Computed values

Within PBEsol, VMoC2 in R3m, No. 160 is found to have a θD from elastic constants of 843.3 K.

LuRh2PtB in P4/mmm, No. 123 was studied in SCAN, where its enthalpy of formation equals -0.96 eV/atom.

Within GFN1-xTB (tight binding), Ti4ZrN4 in I4/m, No. 87 (remark: without LO-TO splitting) is found to have a highest phonon wavenumber at q = 0 (without LO–TO splitting) of 478 1/cm.

ordered Rb0.5Cs0.5ZnAs0.25P0.75 in Cm, No. 8 was studied in PBEsol, where its enthalpy of formation equals -0.41 eV/atom.

Within LDA, thortveitite-type scandium pyrogermanate (+1.5% biaxial strain in the (100) plane, other dimensions held) is found to have a calculated bandgap energy of 4.15 eV.

Within LDA, NbNi2 in P6/mmm, No. 191 (on the lattice of MoNi2) is found to have a total magnetic moment per atom of 0.00 μB per atom.

orthorhombic silver aluminate (+4.5% uniaxial strain along [001]) was studied in PBEsol, where its lowest optical phonon frequency at Γ (imaginary shown as negative) equals 48.36 1/cm.

Within PET-OMAD-S (machine-learned potential), Sc4Zn3CuSn4 in Imm2, No. 44 (remark: without LO-TO splitting) is found to have a highest phonon wavenumber at q = 0 (without LO–TO splitting) of 246 1/cm.